When V3CrAl2C2(11-20) surface (P3m1, #156) (7.2 Å slab) is calculated with r²SCAN, the density of electronic states g(E) within roughly 0.2 eV on either side of the Fermi level is 0.650 states/eV per atom.
When a (100) film of BaZrN2 (thickness: approx. 10 Å) is calculated with HSE, the electron affinity χ is 1.20 eV.